First-principles data

When the reaction Cu(acac)2(g) + 3/2 [AlCl3]2(g) + 5/2 H2(g) → CuAl(s) + 2 Al(acac)Cl2(g) + 5 HCl(g) (acac: acetylacetonate) is calculated with ωB97M(2) with measured sublimation enthalpies and rev-vdW-DF2's formation energy of the solid (remark: the same calculation in ωB97M-V missed its lab check), the reaction enthalpy at 298 K is 0.98 eV.
We ran HISS on Cl_O in m-ZrO2 (3-coordinate O site, mean O–Zr bond length 2.09 Å, spin-only moments 0 μB (charge +1) and 1 μB (charge 0)) and found that its mass-weighted displacement ΔQ between the charge states (+1/0) is 1.77 amu^½ Å and its largest displacement of an atom between the charge states (+1/0) is 0.18 Å.
We ran RPBE//rev-vdW-DF2 on monatomic carbon adsorbed on the Si-terminated (112) facet of tetragonal-phase WSi2 after adsorption of 4.8 fluorine atoms per square nanometer (in-plane cell area 1.24 nm²) (remark: the same calculation in rev-vdW-DF2 missed its lab check on clean surfaces; the surface itself rearranges) and found that its formation energy (against CH4(g) and H2(g)) is 2.68 eV and its change in adsorption energy from the clean surface (positive if weaker) is 0.22 eV.
When an uncharged 180° domain wall in a CuInP2S6-type monolayer of CuGaP2S6 (started between two rows of mobile ions, two walls per 4 cells) is calculated with r2SCAN+rVV10 (remark: not checked against measurements; the wall may be at a saddle, and functionals differ widely), the wall energy (negative if stripes are preferred) is -9.82 meV/Å, the wall width (from the steepest gradient between rows) is 5.1 Å and the peak polar displacement between the walls as a share of the uniform layer's is 1.01.